First-principles data

| formula | symmetry | case | theory | remark | result |
|---|---|---|---|---|---|
| ordered Hf0.5Zr0.25Ti0.25N | #10 | W substituting for Ti (WTi), 1/4 substitution | PBE | - | density of states within about 0.4 eV of the Fermi level 0.360 states/eV per atom |
| Co5Pd | #8 | neutral Co vacancy (VCo) (site 4 of 5), supercell size: 36 atoms | PBEsol | - | density of states within about 0.4 eV of the Fermi level 0.977 states/eV per atom; spin polarisation near the Fermi level -63.63 %; net spin moment of the cell 51.28 μB; largest spin moment on one atom 1.825 μB |
| Ba2CaOsO6 | Fm-3m | neutral Ca-on-Ba antisite, 30-atom cell | LDA | doubtful | density of states within about 0.4 eV of the Fermi level 0.570 states/eV per atom |
| Co3NiSi8 | #221 | Al substituting for Si (AlSi), 1/16 substitution | PBE | - | density of states within about 0.4 eV of the Fermi level 0.308 states/eV per atom |
| copper | - | neutral monovacancy (VCu), supercell size: 27 atoms | PBE | - | density of states within about 0.4 eV of the Fermi level 0.264 states/eV per atom |
| α′-Ag3In | #221 | neutral In vacancy (VIn), supercell size: 32 atoms | PBE+D3(BJ) | doubtful | density of states within about 0.4 eV of the Fermi level 0.298 states/eV per atom |
| WC-type niobium nitride | - | neutral N vacancy (VN), supercell size: 36 atoms | PBE | - | density of states within about 0.4 eV of the Fermi level 0.233 states/eV per atom |
| rhombohedral antimony | #166 | - | PBEsol | doubtful | density of states within about 0.4 eV of the Fermi level 0.169 states/eV per atom |
| Mg3CuO4 | #221 | Au substituting for Cu (AuCu), 1/4 substitution | PBEsol | - | density of states within about 0.4 eV of the Fermi level 0.145 states/eV per atom |
| HfMoN2 | P3 | - | r2SCAN+rVV10 | - | density of states within about 0.4 eV of the Fermi level 0.185 states/eV per atom |
| RuCo3Si8 | #65 | - | revPBE | - | density of states within about 0.4 eV of the Fermi level 0.400 states/eV per atom |
| TaNbVN3 | #174 | S substituting for N (S(N)), with 5.56% sulfur | PBEsol | - | density of states within about 0.4 eV of the Fermi level 0.280 states/eV per atom |
| Li2Mg3As2Se | #123 | Sb substituting for Mg (SbMg) (9-fold site), with 8.33% antimony | PBEsol | - | density of states within about 0.4 eV of the Fermi level 0.210 states/eV per atom |
| CsBaSb4 | #6 | - | LDA | - | density of states within about 0.4 eV of the Fermi level 0.355 states/eV per atom |
| Zr5SiSb3 | #193 | - | LDA | - | density of states within about 0.4 eV of the Fermi level 0.455 states/eV per atom |
| TiPtSe4 | #164 | neutral Se vacancy (VSe) (next to 3 Pt), supercell size: 24 atoms | r2SCAN+rVV10 | - | density of states within about 0.4 eV of the Fermi level 0.325 states/eV per atom |
| Cu3Cd3P4 | P-43m | - | LDA | - | density of states within about 0.4 eV of the Fermi level 0.448 states/eV per atom |
| ordered Hf0.25Zr0.5Ti0.25N | #65 | C substituting for N (CN) (next to 2 Hf, 2 Ti and 2 Zr), with 25% carbon | WC | - | density of states within about 0.4 eV of the Fermi level 0.312 states/eV per atom |
| Ti2V4TaNbSi8 | Amm2 | - | PBEsol | - | density of states within about 0.4 eV of the Fermi level 0.617 states/eV per atom; energy of mixing from TiV2NbSi4 and TiV2TaSi4 in the Pmm2 structure -0.076 meV/atom |
| NbMoN2 | #156 | Ta substituting for Nb (TaNb) (site 2 of 2), 1/8 substitution | PBE | - | density of states within about 0.4 eV of the Fermi level 0.330 states/eV per atom |
| CaF2-type cobalt disilicide | - | neutral antisite Co on the Si sublattice (CoSi), supercell size: 24 atoms | BLYP | - | density of states within about 0.4 eV of the Fermi level 0.411 states/eV per atom; spin polarisation near the Fermi level -0.61 %; net spin moment of the cell 0.485 μB; largest spin moment on one atom 0.400 μB |
| Mn2Co2N | #65 | neutral Mn vacancy (VMn), supercell size: 25 atoms | PBEsol | - | density of states within about 0.4 eV of the Fermi level 0.956 states/eV per atom; spin polarisation near the Fermi level 9.59 %; net spin moment of the cell 28.53 μB; largest spin moment on one atom 2.068 μB |
| ordered Zr0.25Ti0.75Si2 | #38 | - | revPBE | - | density of states within about 0.4 eV of the Fermi level 0.287 states/eV per atom |
| ordered Na0.5Li0.5Ba0.5Ca2.5N | #38 | - | PBE | - | density of states within about 0.4 eV of the Fermi level 0.600 states/eV per atom |